Simulation summary

Calculations on the NH(a) → H(a) + N(a) dissociation step on the Mo(321) facet with optB88-vdW//rev-vdW-DF2 (remark: the same calculation in rev-vdW-DF2 missed its lab check) yield an activation energy from the adsorbed reactant of 1.03 eV.
Calculations on H2_ads → 2 H_ads on Ru(10-15) (C2H5 precoverage = 5.9 nm⁻²) (supercell area of 1.35 nm²) with RPBE//rev-vdW-DF2 (remark: the layer rearranges into a lower form than its reference; it may split as it lands; the barrier may be too high, as the path starts above the reactants' lowest state; counts from the reactant's rearranged layer; the top may be too high, as its layer is in a higher form than the reactant's; the search may have missed a lower arrangement of the layer) yield an activation energy from the adsorbed reactant of 0.80 eV.
Calculations on Al(CH3)3Cl* dissociation into Al(CH3)2Cl* and CH3* on Rh(111) with r2SCAN+rVV10//rev-vdW-DF2 (remark: the same calculation in rev-vdW-DF2 missed its lab check; a pose with a barely broken bond is lower; an earlier saddle may be higher; the slab's lower magnetic state isn't used) yield an activation energy from the adsorbed reactant of 0.12 eV.